compound, space group, case, functional, remark, result
YGaAlN3, Imm2, -, MACE-MPA-0 (machine-learned potential), -, minimum optical phonon frequency ω_min at the Γ point (imaginary modes negative) -277.5 cm^-1
Sc2CoNbO6, C2/m, -, SevenNet-l3i5 (machine-learned potential), -, minimum optical phonon frequency ω_min at the Γ point (imaginary modes negative) 25.00 cm^-1
K₂CuAs, Cmcm, "-2.25% biaxial strain in the (001) plane, other dimensions held", PET-OMAD-S (machine-learned potential), -, minimum optical phonon frequency ω_min at the Γ point (imaginary modes negative) 53.78 cm^-1
SiGeO4, Cmmm, on the lattice of TiGeO4, PBE, -, minimum optical phonon frequency ω_min at the Γ point (imaginary modes negative) 89.15 cm^-1
Ba₂AlTaO₆, P4/mmm, -, PBE, -, minimum optical phonon frequency ω_min at the Γ point (imaginary modes negative) 97.93 cm^-1; mean electronic dielectric constant ε_∞ 4.902; mean long-wavelength refractive index 2.214
SnZrO₃, R3m, -1% biaxial strain in the (0001) plane, PBE+D3(BJ)-ATM, -, minimum optical phonon frequency ω_min at the Γ point (imaginary modes negative) 137.9 cm^-1; mean electronic dielectric constant ε_∞ 5.832; mean long-wavelength refractive index 2.415; linear birefringence (e-ray index minus o-ray index) -0.104
NaLiSiH₆, F4̄3m, -, PBEsol+D3(BJ), -, minimum optical phonon frequency ω_min at the Γ point (imaginary modes negative) -197.8 cm^-1
CSi₂N₄, P2₁/m, -1% uniaxial strain along [010], PBEsol, -, minimum optical phonon frequency ω_min at the Γ point (imaginary modes negative) 119.1 cm^-1
ordered AlP₀.₅As₀.₅, R3m, -, PBEsol, -, minimum optical phonon frequency ω_min at the Γ point (imaginary modes negative) 85.15 cm^-1; mean electronic dielectric constant ε_∞ 8.899
Pb₂HfNbO₆, P4/mmm, -, SevenNet-l3i5 (machine-learned potential), -, minimum optical phonon frequency ω_min at the Γ point (imaginary modes negative) -82.75 cm^-1
GeSi₂, C2/m, -, PET-MAD-S 1.6 (machine-learned potential), -, minimum optical phonon frequency ω_min at the Γ point (imaginary modes negative) 110.7 cm^-1
In₄Al₂N₅Sb, Cm, -, PET-MAD-S 1.6 (machine-learned potential), -, minimum optical phonon frequency ω_min at the Γ point (imaginary modes negative) -59.05 cm^-1
CuPt-ordered InGaSb2, R3m, at 4 GPa, PBE, -, minimum optical phonon frequency ω_min at the Γ point (imaginary modes negative) 30.27 cm^-1
NbSe2, -, "sheet, +1.5% uniaxial strain in its plane, at right angles to a shortest lattice vector, other dimensions held", optB88-vdW, -, minimum optical phonon frequency ω_min at the Γ point (imaginary modes negative) 120.6 cm^-1
Mn2CuZn, P4/mmm, -, PET-OMat-S (machine-learned potential), not the ground state, minimum optical phonon frequency ω_min at the Γ point (imaginary modes negative) 152.6 cm^-1
RuCoSi₄, R3̄m, -, MACE-MPA-0 (machine-learned potential), -, minimum optical phonon frequency ω_min at the Γ point (imaginary modes negative) 85.92 cm^-1
Sc₂YAl₂N₅, R3̄m, -, PET-MAD-S 1.6+D3(BJ) (machine-learned potential), -, minimum optical phonon frequency ω_min at the Γ point (imaginary modes negative) 107.0 cm^-1
ordered HgS₀.₅Se₀.₅, P3m1, "-2.25% biaxial strain in the (0001) plane, other dimensions held", PET-OMat-S (machine-learned potential), -, minimum optical phonon frequency ω_min at the Γ point (imaginary modes negative) 22.07 cm^-1
cotunnite-type ThS₂, -, -, r2SCAN, -, minimum optical phonon frequency ω_min at the Γ point (imaginary modes negative) 44.31 cm^-1
RbNaH₂O₂, Pm, -, SevenNet-0 (machine-learned potential), -, minimum optical phonon frequency ω_min at the Γ point (imaginary modes negative) 71.24 cm^-1
Al₃As₂Sb, P3m1, "+1.5% biaxial strain in the (10-10) plane, other dimensions held", r2SCAN, -, minimum optical phonon frequency ω_min at the Γ point (imaginary modes negative) 59.12 cm^-1
1T-TiSe₂, P3̄m1, at 4.5 GPa, PBE+D3(BJ), -, minimum optical phonon frequency ω_min at the Γ point (imaginary modes negative) 147.7 cm^-1
ordered Zn₀.₅Cd₀.₅Te, P4̄m2, +3.6% biaxial strain in the (001) plane, PET-OMat-S (machine-learned potential), -, minimum optical phonon frequency ω_min at the Γ point (imaginary modes negative) 44.79 cm^-1
ZrSiC₂, R3m, -, PET-OMAD-S+D3(BJ) (machine-learned potential), -, minimum optical phonon frequency ω_min at the Γ point (imaginary modes negative) 138.3 cm^-1